DFT results

Q: What does SevenNet-0 (machine-learned potential) give for CuZrF6 (R-3) (remark: doubtful: it includes the strain energy of another functional's geometry)?
A: The relative energy vs. the P-3 polymorph is -81.90 meV/atom.